According to HSE, an ultrathin sheet of ScSbSeTe2 (+1% in-plane biaxial strain) has a theoretical bandgap of 1.47 eV.
According to HSE, In2AlAs3 (I-4m2) has a theoretical bandgap of 0.85 eV.
According to GGA-PBEsol, CsInCl4 (P42/nmc) (at 4 GPa) has a theoretical bandgap of 3.47 eV.
According to GGA-PBE, Sr2MnCoO6 (P4/mmm) (-0.5% biaxial strain in the (110) plane) has a theoretical bandgap of 0.00 eV.
According to r²SCAN, Ni2In3 (P-3m1) (pressure: 4 GPa) has a theoretical bandgap of 0.00 eV.
At the rev-vdW-DF2 level, D019 Ti3Ga (P6_3/mmc) shows a theoretical bandgap of 0.00 eV.
At the HSE06+D3(BJ) level, Na4SeSO8 (F222) (-3.6% strain along [100], no Poisson relaxation) shows a theoretical bandgap of 6.08 eV.
According to GGA-PBEsol, CdSnO3 (R32) (-1.6% biaxial strain parallel to (11-20)) has a theoretical bandgap of 0.49 eV. Experiment gives unstrained CdSnO3 (perovskite) a band gap of 3.0 eV.